According to DFT-PBEsol, MgO (space group Fm-3m) (+4.5% shear strain between [001] and [110]) has an average nearest-neighbor distance ⟨d_NN⟩ of 2.108 Å, a d_min(O–first shell) of 2.108 Å and a distance from O to its farthest first-shell neighbor of 2.109 Å.
At the DFT-PBEsol level, L12 ZrIr₃ (+3% biaxial strain in (001), no Poisson relaxation) shows an average nearest-neighbor distance ⟨d_NN⟩ of 2.823 Å, a d_min(Zr–first shell) of 2.823 Å and a distance from Zr to its farthest first-shell neighbor of 2.865 Å.
According to DFT-PBEsol, cuprite (Cu₂O) (+1.5% [001] uniaxial strain, lateral dimensions fixed) has an average nearest-neighbor distance ⟨d_NN⟩ of 1.842 Å, a d_min(O–first shell) of 1.842 Å and a distance from O to its farthest first-shell neighbor of 1.842 Å.
At the DFT-PBEsol level, cubic MgSc (space group Pm3̄m, cubic) (in the unit cell of MgAg) shows an average nearest-neighbor distance ⟨d_NN⟩ of 2.843 Å and a mean bond length between the Sc site and its 8 nearest neighbours of 2.843 Å.